First-principles data

## Rb2HgO2 (space group #132)
HSE06 results
calculated smallest valence-to-conduction band separation at the same k-point: 3.43 eV

## Sr2ScTaO6 (space group #87)
PBE results
atomic volume: 13.4 Å3/atom

## KAg2Br3 (space group #71)
r²SCAN+rVV10 results
D_calc: 4.83 g/cm3
energy relative to competing phases: 36 meV per atom
cohesion energy: 2.87 eV per atom

## Cs2CrCl4 (space group Cmce)
PBE results
atomic volume: 33.4 Å3/atom

## nickel hydroxide (space group #8)
a study of an altermagnet's splitting in HSE06 (with r²SCAN+rVV10's k-mesh correction) results
remark: from a coarse k-mesh
average altermagnetic spin splitting (HSE06): 0.051 eV

## MnFeB2 (space group P21/m)
r2SCAN results
atomic volume: 8.2 Å3/atom

## LaGa2Ge2 (space group #164)
r2SCAN results
net magnetic moment μ: 0.00 Bohr magnetons per atom

## Cs4Mn3V4O15 (space group #12)
r2SCAN results
net magnetic moment μ: 0.00 Bohr magnetons per atom

## Sr2ScPaO6 (space group P21/c), no spin
r2SCAN results
formation enthalpy: -3.65 eV per atom

## Ru2CrGe (space group Fm-3m), no spin
r2SCAN results
atomic volume: 13.0 Å3/atom

## KBiSCl2 (space group #11)
HSE06 results
calculated energy band gap: 2.46 eV

## MnTi2Br8 (space group C2/m)
r²SCAN+U+rVV10 results
formation enthalpy: -1.36 eV per atom

## EuMgF4 (space group #36)
r²SCAN+rVV10 results
atomic volume: 13.1 Å3/atom

## BaCu2Sb2 (space group #139)
r2SCAN results
D_calc: 7.10 g/cm3
energy relative to competing phases: 6 meV per atom
cohesion energy: 3.52 eV per atom
DOS at the Fermi level: 0.23 per eV per atom

## Ta5Sn2Si (space group #140)
r2SCAN results
formation enthalpy: -0.22 eV per atom

## CoWO2F4 (space group Cm)
PBE results
calculated smallest valence-to-conduction band separation at the same k-point: 0.52 eV